Simulation summary

formula, space group, system, method, remark, result
extra Zn atom in amorphous SiOₓ with x = 1.5, -, "q = +2, average of the lowest-energy sites of the cells", r2SCAN, this method missed its lab check; the glass is a bond-switching model, distance from Zn to its nearest atom 2.05 Å
single interstitial Zn atom in a-LaAlO3, -, "q = 0, average of the lowest-energy sites of the cells", r2SCAN, this method missed its lab check; a learned potential made the glass, distance from Zn to its nearest atom 1.96 Å
single Zn interstitial in amorphous sp² BN, -, "q = +1, average of the lowest-energy sites of the cells", r2SCAN, this method missed its lab check; the glass is a bond-switching model, distance from Zn to its nearest atom 1.92 Å
single interstitial Zn atom in a-SiO2, -, "q = 0, average of the lowest-energy sites of the cells", r2SCAN, this method missed its lab check; a learned potential made the glass, distance from Zn to its nearest atom 3.38 Å
cobalt (Co), "P6_3/mmc, no. 194", "Zn replacing Co at the 1/3⟨11-20⟩(0001) edge dislocation, b = 1/3⟨11-20⟩, line direction ⟨1-100⟩, slip plane (0001), one defect per 8.7 Å of dislocation line", RPBE, -, distance from Zn to its nearest atom (in the bulk) 2.54 Å; Löwdin charge of Zn (in the bulk) 0.89 e; Hirshfeld moment of Zn (in the bulk) 0.08 μB
ruthenium metal (Ru), "P6_3/mmc, no. 194", "substitutional Zn on the Ru site at a prismatic ⟨a⟩ edge dislocation, 1/3⟨11-20⟩(1-100) slip system, line direction ξ = [0001], 1 defect per 8.5 Å of line length", PBEsol, -, distance from Zn to its nearest atom (in the bulk) 2.65 Å; Löwdin charge of Zn (in the bulk) 1.04 e
Mo, Im-3m, "Zn on Mo's site at the 1/2⟨111⟩ 71° mixed dislocation, Burgers vector 1/2⟨111⟩, line along ⟨111⟩, glide plane (110), one defect per 8.1 Å of line", PBEsol, -, distance from Zn to its nearest atom (at the core) 2.49 Å; Löwdin charge of Zn (at the core) 1.06 e; distance of its best site from the core's centre 1.3 Å; excess Voronoi volume of its best site in the clean core -3.4 %
single interstitial Zn atom in a-MgAl2O4, -, "q = +1, average of the lowest-energy sites of the cells", r2SCAN, this method missed its lab check; a learned potential made the glass, distance from Zn to its nearest atom 2.04 Å
interstitial Zn atom in borosilicate glass with a B:Si ratio of 4:15, -, "q = +1, average of the lowest-energy sites of the cells", r2SCAN, this method missed its lab check; the glass is a bond-switching model, distance from Zn to its nearest atom 2.19 Å
single Zn impurity atom in H-free SiOC glass with 9% C, -, "q = 0, average of the lowest-energy sites of the cells", r2SCAN, this method missed its lab check; the glass is a bond-switching model, distance from Zn to its nearest atom 2.45 Å
copper (Cu), "Fm-3m, no. 225", "Zn_Cu at the 60° 1/2⟨110⟩ dislocation, Burgers vector b = 1/2⟨110⟩, ξ = ⟨110⟩, glide on (111), linear defect density of 1 per 7.6 Å", PBEsol, -, distance from Zn to its nearest atom (at the core) 2.46 Å; Löwdin charge of Zn (at the core) 0.78 e; distance of its best site from the core's centre 3.5 Å; excess Voronoi volume of its best site in the clean core 5.9 %
hafnium (Hf), "P6_3/mmc, no. 194", Zn_Hf at the (0001) I2 stacking fault, r2SCAN, -, distance from Zn to its nearest atom (on the site nearest the fault plane) 3.115 Å; distance from Zn to its nearest atom (far from the fault) 3.084 Å; relaxation volume (far from the fault) -8.1 Å³
niobium metal (Nb), "Im-3m, no. 229", "zinc replacing niobium at the pure edge (1/2)⟨111⟩ dislocation, Burgers vector b = 1/2⟨111⟩, ξ = ⟨112⟩, glide on (110), linear defect density of 1 per 8.0 Å", PBEsol, -, distance from Zn to its nearest atom (in the bulk) 2.83 Å; Löwdin charge of Zn (in the bulk) 1.07 e
additional Zn atom in porous low-k organosilicate (SiCOH) containing two CH3 groups for every three Si, -, "q = +2, average of the lowest-energy sites of the cells", r2SCAN, this method missed its lab check; the glass is a bond-switching model, distance from Zn to its nearest atom 1.98 Å
Ge, Fd-3m, "Zn on Ge's site at the 30° Shockley partial, Burgers vector 1/6⟨112⟩, line along ⟨110⟩, glide plane (111), core structure: glide set, with its core atoms paired along the line, one defect per 16.1 Å of line", r2SCAN, -, "distance from Zn to its nearest atom (at the core, charge -2) 2.38 Å; Löwdin charge of Zn (at the core, charge -2) 1.26 e; distance of its best site from the core's centre (charge -2) 3.3 Å; excess Voronoi volume of its best site in the clean core (charge -2) 5.8 %"
single interstitial Zn atom in a-Si4O5N2, -, "q = 0, average of the lowest-energy sites of the cells", r2SCAN, this method missed its lab check; a learned potential made the glass, distance from Zn to its nearest atom 2.61 Å